Relaxed structures from a DFT study of S on Te's site at the Te core of the 30° Shockley partial in CdTe (F-43m)

They can include metastable forms and reference structures, such as a clean host or a free molecule. Learned potentials proposed many of the starting structures, and made any amorphous part.

The defect in the dipole's cell (Cd288STe287, charge +1, net moment 1 μB), relaxed in r2SCAN:
576
Lattice="24.8616 -22.7179 1.0841 23.4425 22.7179 -1.3517 0 0 18.5481" pbc="T T T"
Cd 33.184 11.876 -0.657
Cd 17.089 11.764 -0.556
Te 17.127 14.626 -0.551
Te 27.883 7.086 -0.456
Cd 22.464 7.98 -0.453
Cd 30.54 8.061 -0.527
Te 22.47 10.829 -0.489
Te 30.524 10.888 -0.546
Cd 25.145 11.79 -0.486
Te 25.173 14.632 -0.457
Cd 19.82 15.559 -0.468
Cd 27.849 15.603 -0.497
Cd 27.948 4.255 -0.363
Te 19.89 18.411 -0.382
Te 27.903 18.438 -0.406
Cd 22.587 19.376 -0.357
Cd 25.506 0.465 -0.157
Te 30.854 -0.509 -0.144
Cd 17.245 0.296 -0.101
Cd 33.468 0.512 -0.144
Cd 31.092 -3.348 0.098
Te 36.622 -4.202 0.198
Te 17.769 -8.041 0.342
Cd 36.599 -7.088 0.317
Cd 15.064 -3.122 0.366
Cd 12.438 -7.061 0.622
Cd 39.334 -3.382 0.609
Te 9.759 -8.024 0.747
Te 12.452 -4.259 0.712
Cd 7.138 -3.292 0.868
Te 39.597 -0.504 0.92
Te 47.619 -0.497 0.884
Cd 44.967 0.467 0.933
Te 7.248 -0.458 1.002
Cd 4.611 0.504 1.099
Te 4.879 3.335 1.327
Cd 7.594 4.26 1.338
Cd 39.954 4.373 1.329
Te 7.656 7.109 1.44
Te 39.929 7.175 1.412
Cd 10.369 7.992 1.545
Cd 37.23 0.754 1.567
Te 13.129 3.129 1.565
Te 37.251 3.509 1.64
Cd 34.532 8.122 1.632
Cd 13.069 11.796 1.632
Te 15.759 7.03 1.718
Te 34.53 10.933 1.651
Cd 13.584 0.241 1.752
Cd 15.769 4.17 1.757
Te 31.893 7.111 1.789
Cd 18.44 7.973 1.808
Te 18.444 10.83 1.767
Te 26.501 10.861 1.83
Cd 21.126 11.775 1.826
Cd 29.171 11.826 1.776
Te 21.161 14.625 1.849
Te 29.185 14.657 1.813
Te 21.248 3.293 1.918
Cd 31.926 4.29 1.869
Te 23.849 7.073 1.87
Cd 26.519 8.025 1.859
Cd 23.845 15.582 1.865
Cd 26.6 19.404 1.923
Te 29.298 3.29 1.963
Cd 23.915 4.235 1.957
Te 23.915 18.426 1.953
Cd 21.473 0.464 2.131
Te 18.834 -0.501 2.163
Te 26.849 -0.491 2.181
Te 34.858 -0.501 2.187
Cd 29.501 0.463 2.165
Cd 24.409 -18.446 2.45
Te 24.37 -4.256 2.373
Te 32.489 -4.264 2.432
Cd 19.01 -3.315 2.441
Cd 27.041 -3.325 2.363
Te 21.724 -19.42 2.521
Te 24.475 -15.609 2.533
Cd 27.162 -14.659 2.505
Te 27.177 -11.816 2.523
Cd 29.863 -10.884 2.538
Te 21.778 -8.028 2.54
Te 29.848 -8.034 2.488
Cd 24.451 -7.091 2.479
Cd 32.536 -7.126 2.543
Cd 35.18 -3.37 2.48
Cd 19.174 -14.616 2.628
Te 35.246 -11.861 2.615
Cd 21.821 -10.858 2.569
Te 37.947 -8.048 2.65
Te 16.378 -4.297 2.606
Te 19.142 -11.797 2.673
Cd 16.427 -7.107 2.666
Cd 13.772 -10.872 2.85
Cd 40.646 -7.153 2.849
Te 13.764 -8.061 2.911
Te 40.704 -4.286 2.926
Cd 43.42 -3.366 3.022
Cd 11.121 -3.285 3.034
Cd 8.413 -7.087 3.069
Te 8.448 -4.264 3.167
Te 11.205 -0.468 3.217
Te 43.605 -0.516 3.236
Cd 40.991 0.513 3.246
Cd 8.584 0.534 3.295
Te 3.334 -0.473 3.443
Cd 0.672 0.475 3.479
Te 41.189 3.317 3.632
Te 8.957 3.34 3.66
Cd 38.589 8.11 3.745
Cd 11.726 4.162 3.808
Te 11.708 7.028 3.871
Te 35.9 7.208 3.94
Cd 35.853 4.412 3.972
Cd 14.396 7.965 4.025
Te 14.408 10.835 3.963
Cd 33.175 11.858 3.979
Te 17.21 3.281 4.112
Te 19.815 7.073 4.143
Cd 30.532 8.052 4.109
Te 22.481 10.852 4.148
Te 30.514 10.879 4.09
Cd 17.094 11.765 4.081
Te 17.129 14.627 4.086
Cd 27.861 15.614 4.139
Te 33.279 3.318 4.194
Cd 19.877 4.23 4.224
Te 27.875 7.08 4.179
Cd 22.493 8.009 4.185
Cd 25.158 11.805 4.151
Te 25.184 14.646 4.18
Cd 19.822 15.558 4.168
Te 27.925 18.451 4.231
Te 14.927 -0.547 4.337
Te 25.282 3.292 4.29
Cd 27.938 4.248 4.273
Te 19.891 18.41 4.254
Cd 22.588 19.373 4.277
Te 22.817 -0.482 4.481
Te 30.86 -0.508 4.498
Cd 17.525 0.467 4.484
Cd 25.477 0.461 4.483
Cd 33.473 0.513 4.497
Cd 28.423 -18.446 4.741
Te 28.414 -4.262 4.692
Cd 23.015 -3.31 4.687
Cd 31.093 -3.347 4.735
Te 25.729 -19.405 4.762
Cd 20.434 -18.435 4.847
Te 28.496 -15.603 4.822
Cd 25.832 -10.874 4.84
Te 25.804 -8.034 4.8
Cd 28.482 -7.106 4.8
Te 20.357 -4.262 4.765
Te 36.62 -4.206 4.834
Te 20.471 -15.606 4.938
Cd 23.153 -14.65 4.855
Cd 31.194 -14.674 4.85
Te 23.152 -11.816 4.885
Te 31.215 -11.821 4.859
Cd 33.914 -10.915 4.935
Te 33.915 -8.046 4.87
Cd 20.429 -7.09 4.863
Cd 15.048 -3.299 4.921
Cd 17.8 -10.856 5.001
Te 17.762 -8.036 4.995
Cd 36.597 -7.092 4.952
Te 15.122 -11.795 5.16
Cd 12.422 -7.126 5.239
Cd 39.332 -3.383 5.245
Te 12.42 -4.315 5.319
Te 9.737 -8.042 5.38
Cd 7.162 -3.29 5.499
Te 47.609 -0.5 5.509
Te 39.597 -0.505 5.558
Cd 12.576 0.372 5.607
Cd 44.959 0.47 5.563
Te 7.392 -0.455 5.696
Cd 4.716 0.485 5.764
Te 4.912 3.324 5.967
Cd 7.626 4.249 5.99
Cd 39.954 4.373 5.967
Te 13.04 3.187 6.15
Te 7.672 7.098 6.088
Te 39.928 7.175 6.051
Cd 37.232 0.754 6.207
Cd 10.394 7.954 6.213
Te 37.251 3.51 6.278
Cd 34.531 8.119 6.268
Te 34.529 10.93 6.287
Cd 13.066 11.798 6.269
Cd 15.745 4.113 6.382
Te 15.739 6.994 6.356
Te 31.891 7.108 6.425
Cd 18.415 7.96 6.449
Te 18.437 10.82 6.406
Cd 29.171 11.825 6.414
Cd 31.923 4.287 6.504
Te 23.852 7.072 6.509
Cd 26.521 8.024 6.498
Te 26.501 10.86 6.468
Cd 21.12 11.768 6.465
Te 21.159 14.619 6.486
Te 29.184 14.658 6.452
Cd 23.843 15.578 6.502
Te 21.248 3.293 6.566
Te 29.294 3.288 6.598
Cd 23.919 4.234 6.601
Te 23.912 18.422 6.588
Cd 26.597 19.395 6.558
Te 18.811 -0.496 6.836
Te 26.841 -0.493 6.813
Te 34.861 -0.502 6.827
Cd 21.468 0.465 6.796
Cd 29.494 0.462 6.8
Te 24.373 -4.258 7.011
Cd 27.043 -3.326 7.002
Cd 24.409 -18.446 7.083
Cd 27.158 -14.657 7.137
Te 29.849 -8.034 7.123
Cd 24.451 -7.094 7.117
Te 32.49 -4.263 7.068
Cd 35.182 -3.371 7.117
Cd 18.985 -3.327 7.071
Te 21.723 -19.419 7.157
Te 24.473 -15.609 7.168
Te 27.175 -11.815 7.158
Cd 21.822 -10.859 7.209
Cd 29.861 -10.883 7.169
Te 21.778 -8.03 7.182
Cd 32.536 -7.124 7.174
Cd 19.174 -14.618 7.267
Te 35.253 -11.888 7.259
Te 19.143 -11.799 7.312
Te 37.947 -8.047 7.286
Cd 16.411 -7.083 7.313
Te 16.334 -4.266 7.27
Cd 13.77 -10.864 7.49
Cd 40.646 -7.153 7.485
Te 13.75 -8.05 7.558
Te 40.704 -4.286 7.562
Cd 8.414 -7.092 7.711
Cd 43.421 -3.365 7.657
Cd 11.14 -3.342 7.658
Te 8.452 -4.264 7.811
Te 43.607 -0.516 7.872
Cd 40.993 0.513 7.883
Te 11.428 -0.554 7.971
Te 3.316 -0.479 8.043
Cd 0.657 0.479 8.095
Cd 8.737 0.488 8.054
Te 8.981 3.308 8.322
Te 41.19 3.317 8.269
Cd 38.586 8.112 8.382
Cd 11.753 4.064 8.516
Te 11.724 6.962 8.539
Cd 35.85 4.412 8.609
Te 35.898 7.208 8.578
Te 14.406 10.832 8.598
Cd 33.169 11.842 8.617
Cd 14.39 7.963 8.661
Cd 30.531 8.046 8.747
Te 30.508 10.872 8.729
Cd 17.092 11.768 8.717
Te 17.128 14.629 8.722
Te 17.151 3.271 8.765
Te 33.277 3.317 8.83
Te 19.8 7.05 8.776
Te 27.874 7.077 8.818
Cd 22.479 7.994 8.821
Te 22.475 10.839 8.785
Cd 25.152 11.795 8.789
Te 25.176 14.636 8.818
Cd 19.822 15.56 8.804
Cd 27.853 15.603 8.779
Te 25.285 3.289 8.93
Cd 19.842 4.2 8.863
Cd 27.94 4.246 8.911
Te 19.892 18.412 8.889
Te 27.909 18.44 8.869
Cd 22.589 19.376 8.913
Te 14.665 -0.59 9.077
Te 22.824 -0.487 9.123
Te 30.855 -0.51 9.134
Cd 17.352 0.451 9.078
Cd 25.485 0.461 9.122
Cd 33.469 0.512 9.133
Te 28.415 -4.265 9.331
Cd 23.009 -3.318 9.321
Te 25.73 -19.405 9.393
Cd 28.426 -18.447 9.365
Te 25.804 -8.035 9.439
Cd 28.484 -7.109 9.437
Te 20.346 -4.257 9.395
Cd 31.095 -3.349 9.373
Cd 20.434 -18.434 9.485
Te 28.494 -15.604 9.45
Cd 23.154 -14.652 9.493
Cd 31.185 -14.663 9.477
Te 23.153 -11.817 9.523
Te 31.214 -11.813 9.49
Cd 25.833 -10.874 9.478
Te 33.915 -8.037 9.502
Cd 20.424 -7.087 9.501
Te 36.622 -4.206 9.472
Te 20.471 -15.605 9.578
Cd 17.797 -10.855 9.637
Cd 33.912 -10.901 9.557
Te 17.756 -8.033 9.629
Cd 36.601 -7.091 9.59
Cd 14.976 -3.337 9.62
Te 15.119 -11.793 9.798
Cd 12.4 -7.139 9.897
Cd 39.333 -3.383 9.882
Te 9.72 -8.059 10.024
Te 12.352 -4.331 10.012
Te 47.618 -0.497 10.141
Cd 7.147 -3.311 10.151
Te 39.595 -0.505 10.193
Cd 44.966 0.467 10.199
Te 7.302 -0.47 10.3
Cd 4.646 0.499 10.366
Te 4.894 3.33 10.6
Cd 7.604 4.263 10.627
Cd 39.953 4.375 10.603
Te 7.662 7.111 10.71
Te 39.928 7.177 10.687
Cd 37.229 0.756 10.841
Cd 10.374 7.995 10.815
Te 13.122 3.19 10.905
Te 37.25 3.511 10.915
Cd 34.531 8.118 10.908
Te 34.527 10.929 10.927
Cd 13.072 11.797 10.909
Te 15.763 7.056 11.001
Te 18.446 10.841 11.043
Cd 15.772 4.201 11.074
Cd 31.923 4.286 11.143
Te 23.845 7.067 11.146
Te 31.891 7.108 11.063
Cd 18.447 7.987 11.09
Cd 26.515 8.018 11.135
Te 26.497 10.855 11.107
Cd 21.13 11.78 11.102
Cd 29.166 11.819 11.054
Te 21.162 14.629 11.123
Te 29.175 14.65 11.093
Cd 23.846 15.584 11.14
Te 21.237 3.29 11.199
Te 29.294 3.287 11.237
Cd 23.91 4.228 11.235
Te 23.912 18.427 11.225
Cd 26.597 19.404 11.199
Te 18.747 -0.484 11.42
Cd 21.419 0.457 11.402
Cd 29.493 0.461 11.439
Te 26.839 -0.494 11.453
Te 34.86 -0.502 11.462
Cd 13.61 0.372 11.464
Te 24.368 -4.256 11.647
Cd 27.04 -3.327 11.637
Cd 24.413 -18.447 11.719
Te 32.492 -4.266 11.706
Cd 18.982 -3.307 11.701
Te 21.727 -19.421 11.791
Te 24.477 -15.611 11.804
Cd 27.164 -14.66 11.774
Te 27.18 -11.818 11.794
Cd 21.82 -10.858 11.844
Cd 29.866 -10.886 11.808
Te 21.776 -8.028 11.817
Te 29.851 -8.036 11.761
Cd 24.45 -7.092 11.754
Cd 32.539 -7.129 11.814
Cd 35.183 -3.371 11.754
Cd 19.172 -14.611 11.904
Te 35.248 -11.859 11.885
Te 37.948 -8.047 11.924
Te 16.343 -4.283 11.909
Te 19.139 -11.791 11.951
Cd 16.411 -7.103 11.958
Cd 13.768 -10.869 12.132
Cd 40.647 -7.153 12.123
Te 13.749 -8.055 12.202
Te 40.704 -4.285 12.2
Cd 43.421 -3.366 12.294
Cd 8.404 -7.1 12.356
Cd 11.095 -3.288 12.367
Te 8.429 -4.277 12.46
Te 43.606 -0.516 12.504
Cd 40.991 0.512 12.517
Cd 8.571 0.551 12.635
Te 3.322 -0.472 12.689
Te 11.173 -0.485 12.664
Cd 0.662 0.476 12.736
Te 41.189 3.316 12.903
Te 8.948 3.357 12.954
Cd 38.589 8.113 13.021
Cd 11.704 4.216 13.136
Cd 35.853 4.413 13.248
Te 11.7 7.07 13.161
Te 35.901 7.209 13.217
Te 14.409 10.841 13.243
Cd 14.399 7.972 13.319
Cd 33.175 11.857 13.256
Te 17.208 3.293 13.411
Te 19.815 7.078 13.422
Cd 30.531 8.05 13.384
Te 22.479 10.851 13.424
Te 30.514 10.877 13.367
Cd 17.096 11.769 13.36
Cd 25.156 11.802 13.428
Te 17.129 14.63 13.362
Cd 19.822 15.559 13.444
Cd 27.854 15.609 13.421
Te 33.279 3.319 13.468
Cd 19.879 4.237 13.513
Cd 27.936 4.245 13.548
Te 27.874 7.077 13.455
Cd 22.494 8.009 13.463
Te 25.177 14.642 13.457
Te 19.889 18.411 13.528
Te 27.906 18.445 13.509
Cd 22.585 19.375 13.55
Te 25.278 3.29 13.566
Te 22.788 -0.479 13.745
Cd 25.455 0.458 13.748
Te 30.86 -0.51 13.768
Cd 17.551 0.489 13.814
Cd 33.473 0.513 13.769
Te 14.923 -0.488 13.88
Te 25.727 -19.406 14.032
Cd 28.422 -18.444 14.011
Te 20.342 -4.252 14.019
Te 28.414 -4.264 13.965
Cd 23.003 -3.306 13.955
Cd 31.094 -3.348 14.008
Cd 20.434 -18.436 14.117
Te 28.497 -15.602 14.09
Cd 23.155 -14.651 14.127
Cd 31.194 -14.671 14.121
Te 31.216 -11.818 14.13
Cd 25.835 -10.875 14.111
Te 25.806 -8.035 14.072
Te 33.916 -8.043 14.143
Cd 20.421 -7.082 14.133
Cd 28.485 -7.108 14.072
Te 36.622 -4.205 14.109
Te 20.473 -15.607 14.209
Te 23.154 -11.817 14.157
Cd 33.915 -10.912 14.206
Cd 36.599 -7.09 14.226
Cd 15.016 -3.286 14.236
Cd 17.797 -10.843 14.279
Te 17.753 -8.021 14.282
Te 15.123 -11.792 14.438
Cd 12.413 -7.101 14.537
Cd 39.335 -3.382 14.519
Te 9.735 -8.043 14.663
Te 12.395 -4.291 14.652
Cd 7.141 -3.288 14.793
Te 39.601 -0.504 14.832
Te 47.606 -0.498 14.774
Cd 44.956 0.469 14.833
Te 7.293 -0.456 14.961
Cd 4.647 0.499 15.034
Cd 12.493 0.335 15.149
Te 4.889 3.334 15.244
Cd 39.955 4.371 15.239
Cd 7.606 4.26 15.289
Te 39.931 7.173 15.323
Te 13.019 3.193 15.441
Te 7.661 7.11 15.363
Cd 37.234 0.754 15.48
Cd 10.377 7.978 15.504
Cd 34.533 8.126 15.544
Cd 13.065 11.804 15.548
Te 37.252 3.509 15.552
Te 15.736 6.975 15.639
Te 34.533 10.937 15.564
Cd 15.731 4.084 15.704
Te 31.894 7.112 15.699
Cd 18.407 7.951 15.734
Te 18.434 10.813 15.683
Te 26.503 10.861 15.744
Cd 21.115 11.764 15.742
Cd 29.172 11.827 15.691
Te 29.187 14.658 15.729
Te 21.253 3.292 15.844
Cd 31.924 4.291 15.779
Te 23.853 7.073 15.786
Cd 26.522 8.025 15.774
Te 21.154 14.615 15.762
Cd 23.836 15.576 15.778
Cd 26.584 19.395 15.836
Te 29.296 3.289 15.872
Cd 23.919 4.235 15.88
Te 23.9 18.419 15.864
Te 26.84 -0.492 16.072
Te 34.862 -0.501 16.1
Cd 21.465 0.462 16.084
Cd 29.493 0.462 16.068
Te 18.816 -0.481 16.161
Te 24.368 -4.256 16.275
Te 32.491 -4.262 16.342
Cd 18.988 -3.308 16.332
Cd 27.039 -3.325 16.271
Te 21.721 -19.419 16.428
Cd 24.407 -18.445 16.354
Te 24.474 -15.608 16.44
Cd 27.16 -14.656 16.408
Te 27.177 -11.814 16.431
Cd 29.863 -10.883 16.443
Te 21.779 -8.027 16.447
Te 29.849 -8.033 16.397
Cd 24.451 -7.091 16.386
Cd 32.537 -7.123 16.448
Cd 35.182 -3.37 16.39
Cd 19.177 -14.62 16.538
Te 35.248 -11.868 16.538
Cd 21.824 -10.856 16.479
Te 19.147 -11.801 16.58
Te 37.947 -8.042 16.562
Cd 16.407 -7.042 16.603
Te 16.338 -4.229 16.566
Cd 13.773 -10.853 16.767
Te 13.759 -8.04 16.836
Cd 40.647 -7.151 16.761
Te 40.705 -4.283 16.838
Cd 43.422 -3.363 16.933
Cd 8.414 -7.079 16.994
Cd 11.111 -3.216 16.98
Te 8.453 -4.259 17.09
Te 43.613 -0.514 17.148
Cd 40.997 0.512 17.158
Te 3.281 -0.479 17.325
Cd 8.74 0.424 17.267
Cd 0.63 0.481 17.373
Te 11.346 -0.488 17.51
Te 41.191 3.317 17.543
Te 8.943 3.286 17.594
Cd 38.588 8.109 17.654
Cd 11.703 4.068 17.786
Te 11.711 6.969 17.814
Cd 35.851 4.412 17.883
Te 35.9 7.208 17.852
Cd 14.382 7.955 17.934
Te 14.404 10.827 17.873
Te 17.145 3.162 18.042
Te 33.278 3.318 18.104
Cd 19.804 4.157 18.135
Te 19.791 7.018 18.051
Te 25.295 3.294 18.204
S 14.953 -0.674 18.433
Te 22.854 -0.487 18.392
Cd 28.41 -18.44 18.643
Te 28.412 -4.263 18.601
Cd 23.01 -3.318 18.592
Te 25.716 -19.403 18.669
Te 28.488 -15.597 18.727
Te 25.803 -8.033 18.71
Cd 28.483 -7.108 18.71
Te 20.352 -4.256 18.658
Cd 20.436 -18.435 18.758
Te 20.474 -15.606 18.85
Cd 23.157 -14.651 18.766
Cd 31.181 -14.659 18.757
Te 23.154 -11.816 18.795
Te 31.212 -11.809 18.768
Cd 25.835 -10.873 18.751
Cd 33.907 -10.894 18.839
Te 33.913 -8.03 18.779
Cd 20.431 -7.08 18.77
Cd 17.802 -10.859 18.904
Te 15.125 -11.797 19.067
